Simulation summary

Formula; Symmetry; Case; Theory; Result
TlGaSSe; P-6m2; S-site As (As_S), 1 out of 8; rVV10; calculated electronic gap between occupied and empty levels 0.000 eV
Li2BaMgAs2O8; P-3; -; MACE-MPA-0 (machine-learned potential); atomic volume 12.5 Å3/atom
SnGe4STe4(010) surface; Cm; 4.2 Å thick; HSE06@PBE; calculated E_g 1.33 eV
tetradymite-type Bi2Se2Te; -; two-dimensional structure, 1L; r2SCAN+D3(BJ); "average nearest-neighbour interatomic distance 2.938 Å; vertical distance between the top and bottom atoms 7.275 Å; lattice parameter along the a axis 4.217 Å"
Cd2SSe; P3m1; -; PBE+D3(BJ); "calculated largest energy gap near the Fermi level 0.738 eV; calculated electronic gap between occupied and empty levels 0.738 eV"
Li3Al2GaO6; C2/m; neutral Ga-on-Al antisite (Ga_Al), 48-atom supercell, elemental reference states; MACE-MPA-0 (machine-learned potential); ΔE_f 3.04 eV
In6Se5S; Cm; -; PBE+D3(BJ); orientationally averaged effective hole mass (harmonic average) 0.120 m_e
WS2; -; neutral S monovacancy (V_S) in a sheet, 36-atom supercell; revTPSS; VBM depth below vacuum 5.72 eV
MoSTe; Cm; sheet, 3 layers; HSE06@PBE; calculated E_g 1.27 eV
Zr2CoP(010) surface; P2_1/m; 3.6 Å thick; RPBE; calculated E_g 0.00 eV
LiO; P-62m; neutral Li interstitial (Li_i), 36-atom supercell; SCAN; calculated electronic gap between occupied and empty levels 0.000 eV
TaMoSe4; P-6m2; Se-site As (As_Se) (next to 3 Ta), 1 out of 16; LDA; near-Fermi-level density of states (DOS, window half-width ≈ 0.4 eV) 0.402 states/eV per atom